Within DFT (PBEsol), Sn₂PbSi₃Ge₆ (Cm) is found to have a density of 5.316 g/cm³, a mean distance to the nearest neighbour of 2.487 Å, a lattice constant a of 13.69 Å, a lattice constant b of 4.130 Å, a lattice constant c of 11.77 Å and a β of the conventional cell of 115.2 °. Within DFT (PBE), ScZnAlO₄ (R3m) (remark: doubtful: it includes the strain energy of another functional's geometry) is found to have a formation energy of -2.75 eV per atom. ordered PtS₁.₄Se₀.₆ (P3m1) was studied in DFT (PBE), where its density of states within about 0.4 eV of the Fermi level equals 0.154 states/eV per atom. An atomically thin sheet of InS (P6₃/mmc) (2 layers) was studied in PBE+D3(BJ), where its cleavage energy equals 0.30 J/m². Within GFN1-xTB (tight binding), ordered Al₀.₂₅In₀.₇₅N (P4̄3m) is found to have a volume of 16.0 Å³ per atom. Within RPBE, an atomically thin sheet of Nb₃VS₄Se₄ (remark: doubtful) is found to have a net magnetic moment of 0.18 μB per atom. Experiment gives ZnSiP2 (I-42d) a formation enthalpy of -123.9 kJ/mol. Within SevenNet-0 (machine-learned potential), chalcopyrite ZnSiP2 (I-42d) is found to have a formation energy of -0.32 eV per atom. Fe replacing Co in Co₂HfSi₂ (I4/mmm) (10% Fe) was studied in DFT (PBE), where its density of states within about 0.4 eV of the Fermi level equals 0.546 states/eV per atom.